Computed values

Cl$_2$F$_3$Pu$_2$ [C2/m, no. 12] was studied in r²SCAN+U, where its Pu–F nearest-neighbor distance equals 2.42 Å and its Pu–Cl nearest-neighbor distance equals 2.93 Å.
Within r²SCAN, As$_3$GeLa$_2$Pt$_4$ [P-4m2, no. 115] is found to have a real part ε$_1$ of the complex permittivity for 633 nm light of 5.0 and an ε$_2$ at 633 nm of 16.
PScTi [Pnma, no. 62] was studied in r²SCAN, where its PDOS(E$_F$) of scandium 3d orbitals per eV per atom of Sc equals 0.52, its PDOS(E$_F$) of titanium 3d orbitals per eV per atom of Ti equals 0.68 and its PDOS(E$_F$) of phosphorus 3p orbitals per eV per atom of P equals 0.050.
Fr$_3$O$_8$Ru$_2$ [R-3m, no. 166] was studied in r²SCAN, where its spontaneous magnetization equals 0.12 T and its Fermi-level spin polarization equals 100 %.
Within r²SCAN, La2Y2In [R-3m] is found to have a V$_{zz}$ at the In nucleus of -4.27 ×10²¹ V/m², an In quadrupolar asymmetry parameter η$_Q$ of 0.00, an absolute value of eQV_zz/h at the indium nucleus of 79.7 MHz and a highest ν$_{NQR}$(In) of 13.3 MHz.
Within r²SCAN, AgZrSnS4 [Imma] is found to have an imaginary dielectric function ε$_2$ (interband only) at 3 eV of 6.7 and an imaginary dielectric function ε$_2$ (interband only) at 5 eV of 8.4.
Within r²SCAN, K$_2$O$_{12}$Te$_3$Th [Pnma, no. 62] is found to have a hole effective mass along [010] of 5.3 m₀, an effective mass of holes in the c direction of 5.7 m₀ and an effective hole mass parallel to a of 23 m₀.
Within r²SCAN+rVV10, Cd$_2$Cl$_8$InTl [C2/m, no. 12] is found to have an electron effective mass for density of states calculations of 0.76 m₀, a CB effective density of states at 300 K of 1.7e+19 cm⁻³, an energy difference between the first and second conduction bands of 1.46 eV, an effective mass of a hole (m*$_h$) of 1.2 m₀, a hole DOS mass m$_{dh}$ of 4.5 m₀ and an effective valence band density of states (300 K) of 2.4e+20 cm⁻³.
Within r²SCAN+rVV10, F$_{10}$Se$_2$Sr [C2/c, no. 15] is found to have an E$_{hull}$ of 0.0 meV atom⁻¹, an E$_{coh}$ per atom of 3.65 eV per atom and a calculated density of 4.28 g/cm^3.
Within r²SCAN, La4FeSn [Immm] is found to have a formation energy from the elements of -0.28 eV per atom.
Within r²SCAN, MgPt$_4$Y$_2$Zn$_3$ [P-4m2, no. 115] is found to have an imaginary dielectric function ε$_2$ (interband only) at 3 eV of 8.9 and an imaginary dielectric function ε$_2$ (interband only) at 5 eV of 5.5.
Sr2NpMoO6 [P21/c] was studied in r²SCAN+U, where its theoretical electronic band gap equals 0.89 eV.